{"compound": "As1 In6 P4 Sb1", "space_group": "#6", "method": "DFT (PBEsol)", "mixing enthalpy with respect to Pm In3P2As and Pm In3P2Sb [meV atom⁻¹]": 3.882}